When AlB2-type ZrB2 (P6/mmm) is calculated with WC, the DOS within ~0.4 eV of EF is 0.104 states/eV per atom.